- a-SiOC with 9% C and no H, with a single Na interstitial, charge +1, mean over cells' lowest sites: r2SCAN (remark: the glass is a bond-switching model) Bader charge of Na 0.92 e, net spin moment 0 μB
- an extra Na atom in amorphous ZrSiO4, charge +1, mean over cells: r2SCAN (remark: a learned potential made the glass) Bader charge of Na (at the start of migration) 0.91 e, net spin moment (at the start of migration) 0 μB, distance from Na to its nearest atom (at the start of migration) 2.25 Å, strain energy of the glass (at the start of migration) 0.39 eV
- cubic hafnium mononitride (HfN) (Fm-3m, No. 225), Na_Hf defect: r2SCAN Bader charge of Na 0.82 e, magnetic moment of Na 0.0 μB, relaxation volume 0.2 Å³, shortest Na-N distance 2.33 Å
- Na single atom on free-standing 1L 1H-MoS2 with three S column vacancies about one ring, where it lands: r2SCAN+rVV10 Bader charge of Na 0.88 e, Hirshfeld moment of Na 0.00 μB, net spin moment 1 μB, shortest Na-Mo distance 3.19 Å
- hexagonal tungsten monocarbide (WC) (P-6m2, No. 187), Na_i defect: r2SCAN Bader charge of Na 0.65 e, magnetic moment of Na 0.0 μB, relaxation volume 13.6 Å³, shortest Na-C distance 1.90 Å, shortest Na-W distance 2.32 Å
- cubic gallium(III) arsenide (GaAs) (F-43m, No. 216), interstitial Na at the coherent twin boundary on (111), a rotation twin, charge +1: r2SCAN (VASP) Bader charge of Na (on the lowest site in the fault) 0.8 e, shortest Na-As distance (on the lowest site in the fault) 2.740 Å, Bader charge of Na (far from the fault) 0.8 e, shortest Na-Ga distance (far from the fault) 2.640 Å
- cubic molybdenum (Mo) (Im-3m, No. 229), Na_Mo defect: r2SCAN Bader charge of Na 0.71 e, magnetic moment of Na 0.0 μB, relaxation volume 1.2 Å³, shortest Na-Mo distance 2.78 Å
- interstitial Na in amorphous TiSi, relaxed from the largest voids, mean over sites: r2SCAN (remark: a learned potential made the glass) Bader charge of Na (at rest) 0.75 e, Bader volume of Na (at rest) 7.3 Å³, magnetic moment of Na (at rest) 0.0 μB, distance from Na to its nearest atom (at rest) 2.63 Å
- an extra Na atom in hydrogenated amorphous silicon carbonitride (SiCN:H) with 39% H, charge +1, mean over cells: r2SCAN (remark: the glass is a bond-switching model) Bader charge of Na (at the transition state of migration) 0.91 e, net spin moment (at the transition state of migration) 0 μB, distance from Na to its nearest atom (at the transition state of migration) 2.29 Å, strain energy of the glass (at the transition state of migration) 0.38 eV
- α-quartz silicon dioxide, C_O–Na_i complex, charge -1, atom: Na with 5 O at 2.14 to 2.61 Å and 1 Si at 2.74 Å, part of the defect: r2SCAN Bader charge of Na (ground state) 0.87 e
- interstitial Na in amorphous LaAlO3, charge +1, mean over cells' lowest sites: r2SCAN (remark: a learned potential made the glass) Bader charge of Na 0.85 e, net spin moment 0 μB
- SiC (P63mc), interstitial Na at the single Shockley stacking fault (3,1) on (0001), 4H polytype, Zhdanov numbers counted towards the Si face, charge +1: r2SCAN (VASP) Bader charge of Na (on the lowest site in or beside the fault) 0.7 e, shortest Na-C distance (on the lowest site in or beside the fault) 2.087 Å, Bader charge of Na (far from the fault) 0.7 e, shortest Na-C distance (far from the fault) 2.087 Å